First-principles data

1. single O atom inserted into amorphous TaB₂, in one cell, at the highest saddle of the easiest endless path, with nearby atoms Ta 1.86, Ta 1.95, B 2.19 Å away: r2SCAN (remark: a learned potential made the glass) imaginary frequency of O with host atoms frozen, lowest of three modes 192 1/cm, frozen-host O vibrational frequency ν2 (second of three in ascending order) 524 1/cm, highest of the three local vibrational mode (LVM) frequencies of O in the frozen host 673 1/cm